crystal, symmetry, method, ΔHf [eV/atom]
PbGe2Br3Cl3, P3, rev-vdW-DF2, -0.87
tetragonal Cs2CrSnCl6, #139, r²SCAN+rVV10, -1.78
orthorhombic BaCa2Au4, #71, r2SCAN meta-GGA, -0.84
orthorhombic Th2BeAl2Ge, #44, r2SCAN meta-GGA, -0.56